rhombohedral RbBS2 (space group R-3c, #167); r2SCAN+rVV10 shifted to the HSE06 gap; threshold energy for direct absorption of 1 per micrometer: 4.10 eV; calculated absorption onset relative to the band gap: 0.27 eV; threshold energy for direct absorption of 10 per micrometer: 4.40 eV; α at 589 nm (direct transitions only): 0.00 per μm; limiting efficiency of a 0.5-micrometre-thick solar cell based on the direct absorption spectrum: 0.0 %
trigonal Zn2PbTl3F9 (space group P-3m1, #164); r2SCAN shifted to the HSE06 gap; threshold energy for direct absorption of 1 per micrometer: 4.99 eV; calculated absorption onset relative to the band gap: 0.06 eV; threshold energy for direct absorption of 10 per micrometer: 5.56 eV; α at 589 nm (direct transitions only): 0.00 per μm; limiting efficiency of a 0.5-micrometre-thick solar cell based on the direct absorption spectrum: 0.0 %
orthorhombic CaZn2Si2O7·H2O (space group Aea2, #41); r2SCAN shifted to the HSE06 gap; threshold energy for direct absorption of 1 per micrometer: 6.06 eV; calculated absorption onset relative to the band gap: 0.52 eV; threshold energy for direct absorption of 10 per micrometer: 6.78 eV; α at 589 nm (direct transitions only): 0.00 per μm; limiting efficiency of a 0.5-micrometre-thick solar cell based on the direct absorption spectrum: 0.0 %
rhombohedral PbPdB2O6 (space group R-3, #148); r2SCAN shifted to the HSE06 gap; threshold energy for direct absorption of 1 per micrometer: 2.78 eV; calculated absorption onset relative to the band gap: 0.09 eV; threshold energy for direct absorption of 10 per micrometer: 2.87 eV; α at 589 nm (direct transitions only): 0.00 per μm; limiting efficiency of a 0.5-micrometre-thick solar cell based on the direct absorption spectrum: 7.1 %